With LDA, we obtain for the (100) surface of MgAl2GeN4 (I-42m) (9.0 Å film) (remark: doubtful: the gap is so narrow that the bands may be crossed or inverted) a computed minimum vertical band gap of 0.048 eV.